First-principles data

LiAlSe2 in Pna21, (010) surface, 12.4 Å film by HSE → ionization potential 6.85 eV
yttrium fluoride in P-3c1, no. 165, (0001) face, 10.4 Å film by AM05 → ionization potential 8.56 eV